First-principles data

r2SCAN meta-GGA predicts that GaIn3Na4S8 in R-3m has a me* in the ab plane of 0.38 m_0 and an electron effective mass along the c axis of 0.51 m_0. r2SCAN meta-GGA gives Fe2Sn4Y3 in P-1 a product of resistivity and electron mean free path along the least favourable axis of 56.5 ×10⁻¹⁶ Ω m². r2SCAN meta-GGA predicts that NbNiSn in P6_3/mmc has a reflectivity for light of wavelength 450 nm of 43 %, a reflectivity for light of wavelength 550 nm of 48 %, a reflectivity for light of wavelength 633 nm of 50 % and a reflectivity for light of wavelength 650 nm of 50 %. r2SCAN meta-GGA gives Ag3Ca4Sn in R-3m a mean Ca Bader volume of 15.1 Å^3, a mean Ag Bader volume of 34.2 Å^3 and a mean Sn Bader volume of 43.6 Å^3. r2SCAN meta-GGA predicts that CuIr8 in I4/mmm has a bare plasma frequency ωpl of 4.70 eV, an rms band velocity at the Fermi level of 3.53 ×10⁵ m/s, a product of resistivity and mean free path of 8.46 ×10⁻¹⁶ Ω m², a lowest Drude plasma frequency of 4.59 eV, a ħω_p (max) of 4.91 eV and a ρ × λ (best axis) of 7.59 ×10⁻¹⁶ Ω m². r2SCAN meta-GGA predicts that TiTa14W in Cmmm has a net magnetization of 0.014 T and a degree of spin polarisation at the Fermi energy of 3 %. r2SCAN+rVV10 predicts that C4H3BrO4 in P-1 has an electron effective mass me* at 2° to [1−11] of 4.3 m_0, an electron effective mass me* at 17° to [1−1−1] of 8.8 m_0 and an electron effective mass me* at 20° to [11−1] of 19 m_0. r2SCAN meta-GGA predicts that AuCo4La8 in C2/m has a density of states at the Fermi level of 0.75 per eV per atom. HSE06 hybrid DFT gives C21H15ClO in Cc a computed smallest valence-to-conduction band separation at the same k-point of 2.92 eV and a computed SOC-corrected band gap of 2.89 eV. r2SCAN meta-GGA gives BaSr5 in P-62m an elastic constant C11 of 23.3 GPa, an elastic constant C12 of 9.9 GPa, an elastic constant C13 of 2.6 GPa, an elastic constant C33 of 26.1 GPa and an elastic constant C44 of 6.7 GPa. r2SCAN+rVV10 gives KTlPdBr6 in C2 a hole effective mass at 2° from [10−1] of 2.3 m_0. r2SCAN+U predicts that Nb3Mo(PO4)6 in R3 has a splitting between the top valence band and the next same-spin band of 0.00 eV and an energy spacing ΔE between the α- and β-spin valence-band tops of 1.83 eV.